DFT results

cubic wolfram (W) (space group #229), [0-11] step (for a miscut toward (100)) on the (211) surface, obtained from the unreconstructed stepped (12 5 5) surface with single-layer steps and 15.5 Å terraces by RPBE on rescaled PBEsol geometries (remark: such dipoles came out smaller than the few measured ones) → step dipole moment per repeat unit (positive when it reduces the work function) 0.229 D
cubic titanium(III) nitride (TiN) (space group #225), open step along [11-2] on the Ti-terminated (111) surface, step one layer high on the unreconstructed (153) vicinal surface (terrace width 4.5 Å), edge termination lowest in PBEsol energy at midway μ, least-coordinated atom Ti, 3-fold, N-rich by 1 atom per period relative to bulk and terrace stoichiometry by PBEsol (remark: such dipoles came out smaller than the few measured ones) → step dipole moment per repeat unit (positive when it reduces the work function) 1.001 D
Ni (space group Fm-3m), step along [011] on the (100) surface, unreconstructed, one layer high, from the vicinal (3 -1 1) surface with terraces 3.7 Å wide by RPBE on rescaled PBEsol geometries (remark: such dipoles came out smaller than the few measured ones) → step dipole moment per repeat unit (positive when it reduces the work function) 0.065 D
Co (space group Fm-3m), A step (close-packed, with a square microfacet) on the (111) surface, unreconstructed, one layer high, from the vicinal (335) surface with terraces 7.8 Å wide by r²SCAN+rVV10 on rescaled PBEsol geometries (remark: such dipoles came out smaller than the few measured ones) → step dipole moment per repeat unit (positive when it reduces the work function) 0.211 D